Calculated properties

TM run on higher manganese silicide Mn4Si7, +1.6% uniaxial strain along [001], other dimensions held finished: hole eff. mass (directional harmonic avg.) = 2.066 m₀, strain-induced change in total energy = 3.445 meV per atom, uniaxial stress (tension positive) = 6.172 GPa
DFT-LDA run on zincblende AlN, at 12 GPa (remark: doubtful) finished: hole eff. mass (directional harmonic avg.) = 0.719 m₀
TASK run on TlGaF6 (R-3), -1.5% biaxial strain in the (0001) plane (remark: doubtful) finished: hole eff. mass (directional harmonic avg.) = 3.098 m₀
r2SCAN+D3(BJ) run on C12H14N4O6Zn (#2) (remark: doubtful) finished: hole eff. mass (directional harmonic avg.) = 2.805 m₀
rev-vdW-DF2 run on Ti4O4TeS3 (#107) (remark: doubtful: the gap is so narrow that the bands may be inverted) finished: hole eff. mass (directional harmonic avg.) = 0.466 m₀
r²SCAN run on CdNaI3 (#148), +2% biaxial strain in the (0001) plane, other dimensions held finished: hole eff. mass (directional harmonic avg.) = 1.202 m₀
r²SCAN run on CsH (Pm-3m), +3% biaxial strain in the (111) plane, other dimensions held finished: hole eff. mass (directional harmonic avg.) = 0.545 m₀, strain-induced change in total energy = 4.075 meV per atom, mean in-plane stress σ∥ (positive = tensile) = 0.802 GPa
DFT-LDA run on LaLuO3 (P3m1) finished: hole eff. mass (directional harmonic avg.) = 1.155 m₀
r2SCAN+D3(BJ)-ATM run on C2N2S2Se (#62), +3.6% biaxial strain in the (001) plane, other dimensions held finished: hole eff. mass (directional harmonic avg.) = 2.700 m₀, strain-induced change in total energy = 3.798 meV per atom, mean in-plane stress σ∥ (positive = tensile) = 0.786 GPa
r²SCAN run on Ga6InN7 (#160) finished: hole eff. mass (directional harmonic avg.) = 0.583 m₀
revTPSS run on Pb2ZrTiO6 (P4/mmm) finished: hole eff. mass (directional harmonic avg.) = 0.437 m₀
r²SCAN run on C13H11Br2N2Sb (#8), +2% biaxial strain in the (001) plane, other dimensions held (remark: doubtful) finished: hole eff. mass (directional harmonic avg.) = 6.538 m₀
GGA-PBEsol run on Ag3AuS2 (R32) finished: hole eff. mass (directional harmonic avg.) = 0.822 m₀, GH = 5.84 GPa, VRH Young's modulus = 16.93 GPa, single-crystal elastic constant C11 = 81.60 GPa, single-crystal elastic constant C12 = 64.12 GPa
r²SCAN run on SnGe6Se3Te4 (R3m), +1.5% biaxial strain in the (0001) plane finished: hole eff. mass (directional harmonic avg.) = 1.289 m₀
r²SCAN run on Fe2MgSr3O9 (#156) finished: hole eff. mass (directional harmonic avg.) = 1.301 m₀, maximum site-projected spin moment = 2.467 Bohr magnetons
r²SCAN run on LiNbSe3 (R-3) finished: hole eff. mass (directional harmonic avg.) = 0.661 m₀